Calculations on the InCl + H⁺ + 2e⁻ channel in the electron ionization of gas-phase InHCl with r²SCAN-D4//ωB97X-D3(BJ) (remark: not checked against measurements) yield a minimum energy thermochemically required for the reaction at 0 K of 14.53 eV.

With r²SCAN-D4//ωB97X-D3(BJ), we obtain for the gas-phase ion-pair formation e⁻ + i-C3F7I → CF3CFI⁻ + CF3⁺ + e⁻ (parent molecule: heptafluoro-2-iodopropane) (remark: not checked against measurements) a minimum energy thermochemically required for the reaction at 0 K of 10.41 eV.